{"formula": "short-circuited Pt(001)/PbTiO3(001)/Pt(001) capacitor with a tetragonal P4mm film", "case": "17 cation planes thick, ending in PbO, fcc Pt strained to fit the film, abrupt single-domain model", "xc": "r2SCAN+rVV10", "remark": "the same calculation in HSE06 missed its lab check", "EC − EF at the interface that the polarisation points away from [eV]": 1.31, "electron SBH at the interface on the head side of the polarization vector [eV]": 0.91, "p-type SBH (polarization away from the interface) [eV]": 0.73, "p-type Schottky barrier with polarisation pointing towards the interface [eV]": 1.14}
{"formula": "Pd(111)/w-GaN(0001)/Pd(111) capacitor in short circuit", "case": "8 cation layers thick, fcc Pd strained to match the film, abrupt interfaces, single domain", "xc": "spin-polarized r2SCAN+rVV10 on geometries relaxed without spin", "remark": "the same calculation in HSE06 missed its lab check; in GaN, electron barriers came out too high and hole barriers too low", "EC − EF at the interface that the polarisation points away from [eV]": 1.52, "electron SBH at the interface on the head side of the polarization vector [eV]": 1.30, "p-type SBH (polarization away from the interface) [eV]": 0.81, "p-type Schottky barrier with polarisation pointing towards the interface [eV]": 1.03}